DFT results

potassium alanate (No. 62) by HSE06 → high-frequency dielectric constant 2.57, refractive index 1.60, birefringence Δn 0.010, reflectance R (hν < E$_g$) 0.054, high-frequency polarizability α$_∞$ 7.47 Å³ per formula unit
Sr$_3$Ni$_2$O$_6$ (No. 167), temp. 600 K by r2SCAN+U → upper cut-off frequency enclosing 50% of the integrated spectral thermal conductivity κ(ω) 62 cm⁻¹, upper cut-off frequency enclosing 90% of the integrated spectral thermal conductivity κ(ω) 197 cm⁻¹